clean Ru(0001) surface, reaction Ru(PhEt)(Et-chd) → Ru(PhEt)* + Et-chd* (Ru(PhEt)(Et-chd) = (1-ethyl-1,4-cyclohexadiene)(ethylbenzene)ruthenium) at a full inhibitor layer of butylphosphonic acid (bound by BuPO3H2 → PC4H10O3* + ½ H2; 5.7 per nm²), 1.57 nm² slab cell, gas phase at 10 Pa / transition-state theory on optB88-vdW//r²SCAN+rVV10 (remark: not checked against measurements; a surface atom is drawn up, over an unknown barrier; crowded by its periodic images; from a constrained structure, not a true saddle; its electronic state is in doubt; the final products' energy is unknown; the reference layer relaxed to a lower form; with estimated vibrations) / log10 of the site-normalised net rate (s⁻¹) at 150 °C, parallel reactions not considered: -73.5 / log10 of the site-normalised net rate (s⁻¹) at 250 °C, parallel reactions not considered: -59.5 / log10 of the site-normalised net rate (s⁻¹) at 350 °C, parallel reactions not considered: -50.0
clean Cu(111) surface, reaction Hf(NEtMe)4 → Hf(NEtMe)3* + NEtMe* (Hf(NEtMe)4 = tetrakis(ethylmethylamido)hafnium) at a full inhibitor layer of ethanol (bound by EtOH → C2H5O* + ½ H2; 4.7 per nm²), less one molecule per cell,, 1.48 nm² slab cell, gas phase at 10 Pa / transition-state theory on r²SCAN+rVV10 (remark: not checked against measurements; a product has no bond to the surface, and might desorb; from a constrained structure, not a true saddle; includes a rearrangement of the surface; the inhibitors move aside, over an unknown barrier; the product can fall back, so it assumes a further step that takes 1 s; with estimated vibrations) / log10 of the site-normalised net rate (s⁻¹) at 150 °C, parallel reactions not considered: -3.0 / log10 of the site-normalised net rate (s⁻¹) at 250 °C, parallel reactions not considered: -5.3 / log10 of the site-normalised net rate (s⁻¹) at 350 °C, parallel reactions not considered: -7.1
native oxide of tungsten, modeled as amorphous WO3 with 4.1 OH per nm², reaction butanal → C4H7O* + H* (by C-H scission), 1.46 nm² slab cell, gas phase at 10 Pa / transition-state theory on r²SCAN+rVV10 (remark: this method missed its lab check on sticking probabilities; a higher saddle may lie on the way; an unconfirmed saddle; its electronic state is in doubt; one patch of a glass that a learned potential made; the product can fall back, so it assumes a further step that takes 1 s; with estimated vibrations) / log10 of the site-normalised net rate (s⁻¹) at 150 °C, parallel reactions not considered: -17.7 / log10 of the site-normalised net rate (s⁻¹) at 250 °C, parallel reactions not considered: -14.6 / log10 of the site-normalised net rate (s⁻¹) at 350 °C, parallel reactions not considered: -12.7 / log10 of the site-normalised net rate (s⁻¹) at 450 °C, parallel reactions not considered: -12.6
clean (100)-oriented TiN surface, reaction [C2H6N]* + Ru(dmbd)(CO)3 → [C2H6N]Ru(dmbd)(CO)2* + CO (Ru(dmbd)(CO)3 = tricarbonyl(2,3-dimethylbutadiene)ruthenium) at a full inhibitor layer of bis(dimethylamino)dimethylsilane (bound by SiMe2(NMe2)2 → SiC4H12N* + C2H6N*; 1.1 per nm²), less one molecule per cell,, 1.78 nm² slab cell, gas phase at 10 Pa / transition-state theory on r²SCAN+rVV10 (remark: not checked against measurements; a lower path may exist; from a constrained structure, not a true saddle; with estimated vibrations) / log10 of the site-normalised net rate (s⁻¹) at 150 °C, parallel reactions not considered: -24.5 / log10 of the site-normalised net rate (s⁻¹) at 250 °C, parallel reactions not considered: -17.6 / log10 of the site-normalised net rate (s⁻¹) at 350 °C, parallel reactions not considered: -15.0